Computed values

With HSE06 ΔSCF on r2SCAN geometries, we obtain for the nearest metal to an H on metal at an O vacancy holding one H (charge -1; with two electrons trapped on metals) in amorphous Ga2O3 (a-Ga2O3) (remark: not checked against measurements; a learned potential made the glass; some sites aren't minima in HSE06; some sites include a lasting rearrangement of the glass) a scatter (1σ) of the core-level Ga 2p binding-energy shift (over 24 sites where that is Ga) of 0.31 eV.
With LAK ΔSCF on r2SCAN geometries, we obtain for the nearest metal to an H on metal at interstitial H (charge -1) in a-InGaZnO4 (cooling rate 3 K/ps) (remark: not checked against measurements; a learned potential made the glass; some sites include a lasting rearrangement of the glass; most sites probably have a lower form) a scatter (1σ) of the core-level Ga 2p binding-energy shift (over 7 sites where that is Ga) of 0.12 eV and a scatter (1σ) of the core-level Zn 2p binding-energy shift (over 16 sites where that is Zn) of 0.23 eV.
Calculations on a metal with a share of the trapped electrons at an O vacancy holding one H (charge -1; with two electrons trapped on metals) in amorphous indium gallium zinc oxide with an atomic ratio of In:Ga:Zn = 1:2:1 with HSE06 ΔSCF on r2SCAN geometries (remark: not checked against measurements; a learned potential made the glass; some sites may ionize in a larger cell; some sites aren't minima in HSE06; some sites include a lasting rearrangement of the glass; most sites are probably less stable than at charge +1) yield a scatter (1σ) of the core-level Ga 2p binding-energy shift (over 21 sites where that is Ga) of 0.20 eV and a scatter (1σ) of the core-level In 3d binding-energy shift (over 22 sites where that is In) of 0.29 eV.
Calculations on the nearest metal to an H on metal at interstitial H (charge -1) in amorphous In-Ga oxide (In:Ga = 1:5) with HSE06 ΔSCF on r2SCAN geometries (remark: not checked against measurements; a learned potential made the glass; some sites include a lasting rearrangement of the glass; most sites probably have a lower form) yield a scatter (1σ) of the core-level Ga 2p binding-energy shift (over 29 sites where that is Ga) of 0.25 eV.
Calculations on a metal with a share of the trapped electrons at interstitial H (charge -1; with two electrons trapped on metals) in amorphous In-Ga-Zn oxide (In:Ga:Zn = 1:3:6) with LAK ΔSCF on r2SCAN geometries (remark: not checked against measurements; a learned potential made the glass; some sites may ionize in a larger cell; some sites include a lasting rearrangement of the glass; most sites are probably less stable than at charge +1) yield a scatter (1σ) of the core-level Ga 2p binding-energy shift (over 11 sites where that is Ga) of 0.21 eV.
With r2SCAN ΔSCF, we obtain for the metal atom (of those within 4 Å) whose 1s level changes most at an O vacancy (charge +2) in non-crystalline Ga-Zn oxide of metal composition Ga:Zn = 1:1 (remark: not checked against measurements; a learned potential made the glass; some sites include a lasting rearrangement of the glass) a scatter (1σ) of the core-level Ga 2p binding-energy shift (over 9 sites where that is Ga) of 0.25 eV.